Computed values

aqueous Cd–S oxidation reaction between Br2 and the Cd(OH)(H2O)2–SH molecular cluster model of CdS, stepwise oxidation mechanism, 3 additional explicit waters, etchant concentration 1 mol/L | LC-ωPBE-D3(BJ)/SMD//B3LYP-D4 (remark: this method missed its lab check; no saddle was found, so a constrained structure stands in for it; includes the metal's uptake of water; the metal may hold too few waters) | G_rel of the 1st TS (forming S–Br bond, 25 °C, zero at separated reactants) 7.4 kJ mol⁻¹
aqueous Si(SiH3)3–Br + F⁻ reaction (Si–Br scission, cluster model of Si after halogen etching), etchant 1 mol dm⁻³, 1 additional explicit solvent water, associative mechanism | ωB97M-V/C-PCM//B3LYP-D4 (remark: this method missed its lab check; no saddle was found, so a constrained structure stands in for it; in ωB97M-V/SMD it lies below a neighboring minimum, so is no barrier from that side; with so few waters the separated reactants lie too high, so the etchant seems too reactive) | G_rel of the 1st TS (forming Si–F bond, 25 °C, zero at separated reactants) 20.6 kJ mol⁻¹